crystal; case; method; remark; upper-bound log10 k(p→∞) at 200 °C, with k in s⁻¹; upper-bound log10 k(p→∞) at 300 °C, with k in s⁻¹; upper-bound log10 k(p→∞) at 400 °C, with k in s⁻¹
gas-phase reaction SnH3(NEtMe) → SnH2(NEtMe) + H; -; a collision-limit estimate on CCSD(T)//PBE0-D3(BJ); not checked against measurements; -16.6; -10.7; -6.6
gas-phase reaction Si(OMe)3(acac) → Si(OMe)2(acac) + OMe; acac: acetylacetonato; a collision-limit estimate on CCSD(T)//PBE0-D3(BJ); not checked against measurements; -12.9; -7.2; -3.3
gas-phase reaction POCl3 → POCl2 + Cl; -; a collision-limit estimate on ωB97M-V//PBE0-D3(BJ); not checked against measurements; -22.2; -15.2; -10.3
gas-phase reaction TaF2 → TaF + F; -; a collision-limit estimate on CCSD(T)//PBE0-D3(BJ); "not checked against measurements; a ground state's spin is unsure; spin-orbit coupling is treated only roughly; the program warned about an electronic state"; -56.6; -44.0; -35.1
the gas-phase reaction ScCp2(CF3) → ScCp2 + CF3; -; a collision-limit estimate on CCSD(T)//PBE0-D3(BJ); not checked against measurements; -18.2; -11.8; -7.2
the gas-phase reaction Sb(tBu)Cl2 → SbCl2 + tBu; -; a collision-limit estimate on ωB97M(2)//PBE0-D3(BJ); not checked against measurements; -5.4; -1.0; 2.1
gas-phase reaction SeMeBr → SeMe + Br; -; a collision-limit estimate on PBE0-D3(BJ); not checked against measurements; -8.3; -4.1; -1.2
gas-phase reaction GaCl2(OSiH3) → GaCl(OSiH3) + Cl; -; a collision-limit estimate on r2SCAN-D4//PBE0-D3(BJ); not checked against measurements; -27.4; -19.7; -14.3
the gas-phase reaction GeHMe3 → GeMe3 + H; -; a collision-limit estimate on r2SCAN-D4//PBE0-D3(BJ); not checked against measurements; -21.3; -14.6; -10.0
gas-phase reaction Hf(SiH3)4 → Hf(SiH3)3 + SiH3; -; a collision-limit estimate on ωB97M-V//PBE0-D3(BJ); not checked against measurements; -9.4; -4.6; -1.3
the gas-phase reaction PbEt → Pb + Et; -; a collision-limit estimate on ωB97M(2)//PBE0-D3(BJ); "not checked against measurements; spin-orbit coupling is treated only roughly"; 2.0; 4.4; 6.1
gas-phase reaction [ZnCl(NEtMe)]2 → 2 ZnCl(NEtMe); -; a collision-limit estimate on PBE0-D3(BJ); not checked against measurements; 1.1; 4.5; 6.9
gas-phase reaction B(tBu)Cl2 → BCl2 + tBu; -; a collision-limit estimate on r2SCAN-D4//PBE0-D3(BJ); not checked against measurements; -19.7; -12.8; -8.0
gas-phase reaction Si(NH2)3(NMe2) → Si(NH2)2(NMe2) + NH2; -; a collision-limit estimate on PBE0-D3(BJ); not checked against measurements; -29.9; -21.3; -15.3
gas-phase reaction Sr(guan)2 → Sr(guan) + guan; guan: N,N'-diisopropyl-2-dimethylamidoguanidinato; a collision-limit estimate on r2SCAN-D4//PBE0-D3(BJ); not checked against measurements; -19.4; -12.2; -7.2
gas-phase reaction SiH3Br → SiH3 + Br; -; a collision-limit estimate on r2SCAN-D4//PBE0-D3(BJ); not checked against measurements; -24.6; -17.4; -12.4
gas-phase reaction Y(NH2)3 → Y(NH2)2 + NH2; -; a collision-limit estimate on ωB97M(2)//PBE0-D3(BJ); not checked against measurements; -25.7; -18.0; -12.6
gas-phase reaction Te(SiH3)Cl → TeCl + SiH3; -; a collision-limit estimate on PBE0-D3(BJ); "not checked against measurements; spin-orbit coupling is treated only roughly"; -9.7; -5.1; -1.8
gas-phase reaction SiH3(NEt2) → SiH2(NEt2) + H; -; a collision-limit estimate on ωB97M(2)//PBE0-D3(BJ); not checked against measurements; -24.4; -17.2; -12.1
gas-phase reaction MoCl(NH2)4 → MoCl(NH2)3 + NH2; -; a collision-limit estimate on r2SCAN-D4//PBE0-D3(BJ); "not checked against measurements; a ground state's spin is unsure"; -10.6; -5.5; -1.9
gas-phase reaction PMe2(NiPr2) → PMe2 + NiPr2; -; a collision-limit estimate on ωB97M-V//PBE0-D3(BJ); not checked against measurements; -11.7; -6.1; -2.2
gas-phase reaction BiMe2(NHtBu) → BiMe2 + NHtBu; -; a collision-limit estimate on CCSD(T)//PBE0-D3(BJ); not checked against measurements; -4.2; -0.1; 2.8
gas-phase reaction B(allyl)Me2 → BMe2 + allyl; -; a collision-limit estimate on CCSD(T)//PBE0-D3(BJ); "not checked against measurements; the program warned about an electronic state"; -21.4; -14.3; -9.4
gas-phase reaction NbF4(NHMe) → NbF4 + NHMe; -; a collision-limit estimate on ωB97M-V//PBE0-D3(BJ); not checked against measurements; -15.7; -9.6; -5.3
gas-phase reaction Zr(OH)3 → Zr(OH)2 + OH; -; a collision-limit estimate on CCSD(T)//PBE0-D3(BJ); "not checked against measurements; a ground state's spin is unsure"; -44.4; -33.8; -26.4
gas-phase reaction ZrCl(OiPr)3 → Zr(OiPr)3 + Cl; -; a collision-limit estimate on PBE0-D3(BJ); not checked against measurements; -37.5; -27.8; -21.0
gas-phase reaction GeH3(NEtMe) → GeH2(NEtMe) + H; -; a collision-limit estimate on CCSD(T)//PBE0-D3(BJ); not checked against measurements; -20.4; -13.9; -9.3
gas-phase reaction Mn(acac)2 → Mn(acac) + acac; acac: acetylacetonato; a collision-limit estimate on ωB97M-V//PBE0-D3(BJ); not checked against measurements; -29.0; -20.3; -14.2
gas-phase reaction InCl(NH2)2 → InCl(NH2) + NH2; -; a collision-limit estimate on ωB97M(2)//PBE0-D3(BJ); not checked against measurements; -14.7; -8.9; -4.9
gas-phase reaction InMe → In + Me; -; a collision-limit estimate on ωB97M(2)//PBE0-D3(BJ); "not checked against measurements; spin-orbit coupling is treated only roughly"; -8.4; -4.2; -1.2
gas-phase reaction PMe2(hmds) → PMe2 + hmds; hmds: bis(trimethylsilyl)amido; a collision-limit estimate on ωB97M(2)//PBE0-D3(BJ); not checked against measurements; -17.3; -10.7; -6.0
gas-phase reaction As(CF3)Cl2 → AsCl2 + CF3; -; a collision-limit estimate on CCSD(T)//PBE0-D3(BJ); not checked against measurements; -6.9; -2.4; 0.8